| formula | case | theory | remark | Bader effective charge of oxygen in the ground state [e] | Bader atomic charge q(O) in the core-hole final state, hole charge counted [e] | screening electrons gained by the adsorbate with the core hole (Bader count, which overstates charge transfer) |
|---|---|---|---|---|---|---|
| am-HfO2 with a surface OH concentration of 6.7 per nm² | O atom (in C6H17HfN2O; bonded to H and Hf; donating an H bond to O) of the adsorbed product of the step O-Hf(NEtMe)3* + H2O → O-Hf(NEtMe)2(OH)* + HNEtMe (earlier: Hf(NEtMe)4 binds at O-H and loses NEtMe as HNEtMe), adsorbed at a surface density of 0.84 × 10¹⁴ per cm² | r2SCAN on r2SCAN+rVV10 geometries | one small patch, and a learned potential made the glass; the product may have lower forms | -1.30 | -0.78 | 0.17 |